Task: estimate the RPA@PBEsol//r2SCAN+rVV10 result for adsorption system of CH4 on hydroxylated ZrO2(-111) (monoclinic phase), 4.5 bridging OH nm^-2 (undissociated, 0.75 molecules/nm²) (remark: not checked against measurements).
Answer: adsorption energy, negative when adsorption is favourable -0.18 eV

Task: estimate the PBE0-D3(BJ)//ωB97X-D3(BJ) result for dissociative electron attachment to gas-phase CF3SH yielding CF2SH⁻ + F (parent molecule: trifluoromethanethiol) (remark: not checked against measurements).
Answer: thermochemical threshold at 0 K 3.72 eV

Task: estimate the r2SCAN ΔSCF on r2SCAN+rVV10 geometries result for a C atom (in C6H15O3Si; bonded to 2 H, O and C; C-O 1.44 Å, C-C 1.51 Å; one of 2 alike) of reacted Si(OEt)4 (split into C6H15O3Si (on W) and C2H5O (on W)) on clean (110) surface of tungsten (adsorbed at an areal density of 0.88/nm²) (remark: not checked against measurements; other products may be lower).
Answer: core-level C 1s binding-energy shift (relative to C bonded to 2 H, O and C in gaseous Si(OEt)4, after adding the adsorbate-free surface's work function) -0.79 eV, initial-state part of the C 1s shift (relative to C bonded to 2 H, O and C in gaseous Si(OEt)4, after adding the adsorbate-free surface's work function) 1.56 eV and final-state (screening) part of the C 1s shift (relative to C bonded to 2 H, O and C in gaseous Si(OEt)4, after adding the adsorbate-free surface's work function) -2.35 eV

Task: estimate the DFT-LDA result for polar orthorhombic (Pca21) Hf0.5Zr0.5O2 with Y on 6.25% of the cation sites, Gd on 6.25% of the cation sites and compensating vacancies on 3.12% of the O sites (stress-free, one quasi-random Hf14Zr14Y2Gd2O62 cell, single domain, axis 1 the long one and 3 along the polarization as counted from fluorite) (remark: not checked against measurements).
Answer: elastic constant C44 69 GPa, elastic constant C55 67 GPa and elastic constant C66 98 GPa

Task: estimate the PBEsol on HSE06 geometries result for Al substituting for Si (Al_Si) in 4H-silicon carbide (4H polytype, charge 0, spin 1/2, on the hexagonal site of Si, about C1 symmetry, nucleus: C with 4 Si at 1.88 to 1.90 Å, 3.01 Å from the atom with the most spin) (remark: the cell is far too small for this state; sensitive to the k-mesh).
Answer: net spin within the atom's Voronoi cell 0.038 electrons

Task: estimate the PW6B95-D3(BJ)//ωB97X-D3(BJ) result for the gas-phase addition of N2H4 to RuO4 to form RuO3(NH2NH)(OH) (remark: not checked against measurements; a species has a lower, rearranged form).
Answer: enthalpy of reaction at 298 K -8.4 kJ/mol

Task: estimate the r2SCAN+rVV10 result for rock salt AlN with Ca on 8.33% of the cation sites and Si on 8.33% of the cation sites (stress-free, one quasi-random Al40Ca4Si4N48 cell).
Answer: volume per cation site 17.24 Å^3

Task: estimate the ωB97M-V/SMD//B3LYP-D4 with no outer waters result for the aqueous conversion of [VF3(OH)(H2O)2] (distorted octahedral, doublet) to [VF3(OH)(H2O)] (trigonal bipyramidal, doublet) (balanced by liquid water) (remark: not checked against measurements).
Answer: ΔG°(25 °C) 13.9 kJ/mol

Task: estimate the transition-state theory on optB88-vdW//r2SCAN+rVV10 result for the reaction O-H* + Ru(EtCp)2 → O-Ru(EtCp)* + EtCpH (Ru(EtCp)2 = bis(ethylcyclopentadienyl)ruthenium) at a full inhibitor layer of (dimethylamino)trimethylsilane (bound by SiMe3(NMe2) + H* → SiC3H9* + C2H7N; 3.4 per nm²), less one molecule per cell, on amorphous InGaZnO4 film surface with an areal OH density of 6.9/nm² (in-plane cell area 1.16 nm², pressure of the gas 10 Pa) (remark: not checked against measurements; one patch of a glass that a learned potential made; the slab has a lower form; with estimated vibrations).
Answer: log10(net TOF / s⁻¹) at 150 °C, without competing reactions -38.2, log10(net TOF / s⁻¹) at 250 °C, without competing reactions -31.3 and log10(net TOF / s⁻¹) at 350 °C, without competing reactions -26.5

Q: What does r2SCAN + defect scattering theory give for a substitutional I impurity (I_Rh) in cubic rhodium metal (Rh) (Fm-3m)?
A: The residual resistivity increase per at.% of defects, dilute limit is 4.35 μΩ cm per at.%.

Q: What does PBE0-D4//rev-vdW-DF2 give for solid In(C6H14PSe2)3 (C6H14PSe2 has SMILES CC(C)P(=[Se])([Se-])C(C)C) (molecular crystal, sp. gr. P21/c, Z(primitive) = 4, assumed isotypic with the Ga analogue) (remark: the same calculation in rev-vdW-DF2 missed its lab check on differences between like compounds)?
A: The E_sub (no ZPE or thermal corrections) is 157.8 kJ/mol, the latent heat of sublimation at 298 K, estimated by subtracting 2RT from the static energy is 152.8 kJ/mol and the D4 contribution to ΔE_sub (static) is 193.3 kJ/mol.

Task: estimate the PBEsol ΔSCF on r2SCAN+rVV10 geometries result for a surface Co atom (bonded to 7 Si, and to Si of the adsorbate; 0.4 Å below the adsorbate-free surface's top heavy atom) beside reacted SiMe2Cl2 (split into C2H6ClSi (on Co) and Cl (on Co and Si)) on adsorbate-free CoSi2(111) cut to expose an intact Si-Co-Si sandwich layer (adsorbed at an areal density of 0.91/nm²) (remark: its lab check passed, but had no case like this; its calibration, in a metal, may not carry over; other products may be lower).
Answer: Co 2p3/2 XPS peak position on a Fermi-referenced binding-energy scale calibrated with one measured line 778.60 eV

Task: estimate the r2SCAN+rVV10 result for the short-circuited Ti(0001)/Pca2_1-HfO2(001)/Ti(0001) heterostructure (8 cation planes thick, hcp Ti strained to fit the film, abrupt single-domain model, polarization counted from cubic fluorite, planes counted from the interface that the polarization points away from) (remark: not checked against measurements).
Answer: Bader charge averaged over the cations in cation plane 1 2.17 e, Bader charge averaged over the cations in cation plane 2 2.65 e, Bader charge averaged over the cations in cation plane 3 2.66 e, Bader charge averaged over the cations in cation plane 4 2.66 e, Bader charge averaged over the cations in cation plane 5 2.66 e and Bader charge averaged over the cations in cation plane 6 2.65 e

Q: What does r2SCAN molecular dynamics give for the recoil ejection of SiF2 from the surface of clean Si(100)-p(2×2) buckled-dimer surface after addition of 8.5 F atoms per nm² (T = 0 K, supercell area 1.18 nm², one trajectory following a 5.12 eV outward normal recoil of the whole SiF2 species, with its Si atom 1.49 Å deeper than the topmost atom and 2 Si–Si bonds to the surface) (remark: may be off, as the trajectory didn't conserve energy well)?
A: The rise in potential energy 14.58 fs into the simulation is 0.83 eV, the rise in potential energy 29.42 fs into the simulation is 1.98 eV, the rise in potential energy 50.17 fs into the simulation is 3.35 eV, the rise in potential energy 262.66 fs into the simulation is 4.01 eV, the rise in potential energy 377.07 fs into the simulation is 4.05 eV and the rise in potential energy 465.34 fs into the simulation is 3.99 eV.

Q: What does r2SCAN meta-GGA give for a Zn atom (bonded to 4 O; 3.39 Å from the defect) at an O vacancy holding one H (charge -1; as H on metal; the missing O was bonded to 1 In, 1 Ga and 1 Zn; nearest metals Zn at 1.8 Å, In at 1.8 Å, In at 2.8 Å, In at 2.9 Å and Ga at 3.1 Å) in a-InGaZnO (In:Ga:Zn = 4:2:3) (remark: such values missed their lab check; a learned potential made the glass; metals trap two of the electrons, and in HSE06 such forms are almost never as stable as charge +1)?
A: The ⁶⁷Zn quadrupole coupling constant (C_Q) is 18.1 MHz and the EFG asymmetry parameter η is 0.79.

Task: estimate the r2SCAN+rVV10 result for InMe3 adsorbed on Ge(100)-(2×1), with one Cl on each dimer atom (undissociated, 0.78 molecules/nm²) (remark: at best metastable, as a reacted form is lower in r2SCAN+rVV10).
Answer: slab deformation energy 0.01 eV, deformation energy of the adsorbate 0.01 eV, adsorbate-surface interaction energy relative to the deformed fragments -0.45 eV and non-local van der Waals contribution to the adsorption energy -0.26 eV

Task: estimate the ωB97X-D3(BJ) result for gaseous VH⁺ (quartet, cation of: vanadium monohydride).
Answer: Hirshfeld charge on V 1.09 e, Hirshfeld charge on H -0.09 e, Hirshfeld spin on V 3.02 and Hirshfeld spin on H -0.02

Task: estimate the HSE06 ΔSCF on r2SCAN+rVV10 geometries result for a Cl atom (bonded to Mo; one of 2 alike) of intact adsorbed MoOCl4 on hydroxylated monoclinic HfO2 (-111) facet with 2.3 terminal OH and 2.3 μ-OH groups per nm² (adsorbed at an areal density of 0.76/nm²) (remark: not checked against measurements; partly dissociated, with a bond stretched by over 18%; a bond of the surface opens; less sure, as electrons probably drifted into a level that the hole pulls down).
Answer: Cl 2p3/2 XPS chemical shift referenced to the Cl atom bonded to Mo in the free MoOCl4 molecule -2.13 eV

Task: estimate the transition-state theory on ωB97M-V//PBE0-D3(BJ) result for the gas-phase reaction Mo(OiPr)6 → MoH(OiPr)5 + Me2CO (remark: not checked against measurements).
Answer: log10[k∞(200 °C)/s⁻¹] -6.1, log10[k∞(300 °C)/s⁻¹] -2.8 and log10[k∞(400 °C)/s⁻¹] -0.4

Q: What does HSE06 hybrid DFT give for an interface-adjacent H interstitial in the Al2SiO5/GaN(0001) heterostructure (5.1 Å into the GaN from interface 2, the N face, (000-1), of GaN against Al2SiO5, bonded to 1 Ga + 1 N at charge +1, bonded to 3 Ga at charge -1) (remark: one site in one model)?
A: The total spin magnetic moment (q = +1) is 0.00 μ_B, the shortest bond length of the H atom, to N, charge state +1 is 1.006 Å and the q_IAO(H), charge state +1 is 0.24 e.

Q: What does DFT (PBEsol) give for C segregated at the Σ5 (210)[001] symmetric tilt grain boundary in bcc Mo (Γ = 1/0.89 atoms/nm²) (remark: only its sign in r2SCAN was checked against measurements)?
A: The change in Griffith work of interfacial separation per solute atom (Rice-Wang, negative if embrittling), solute at the energetically preferred site on either fracture surface is -0.07 eV.

Task: estimate the DD-PBE0 result for H interstitial in amorphous In-Ga-Zn-O (In:Ga:Zn = 1:4:1) (174-atom supercell, sample 4) (remark: a learned potential made the glass; the activation energy is too high, to judge by measurements).
Answer: E_m (long-range, from the deepest site), q = +1 1.61 eV

Task: estimate the DD-RSH-CAM result for H on O's site in B-Ta2O5 (C2/c) (on the 8f site with 2 Ta neighbours at a mean 1.92 Å) (remark: this method missed its lab check on levels).
Answer: emission FWHM at 300 K for hole capture in charge state 0 0.71 eV

Task: estimate the HSE06 ΔSCF on r2SCAN geometries result for an O atom (neighbours Ga at 1.81 Å (which has 4 O), In at 2.11 Å (5 O), In at 2.16 Å (5 O); 2.61 Å from the defect) at an O vacancy holding one H (charge +1; as H on metal; the missing O was bonded to 1 In and 3 Ga; nearest metals Ga at 1.8 Å, In at 2.0 Å, Ga at 2.5 Å, Ga at 2.7 Å and Ga at 3.0 Å) in In-Ga-O in the amorphous phase (In:Ga at. ratio 1:1) (remark: not checked against measurements; a learned potential made the glass; without the cell's charged background, about 0.2 eV higher per unit of positive charge).
Answer: O 1s core-level binding energy shift relative to the O average in the defect-free film 0.01 eV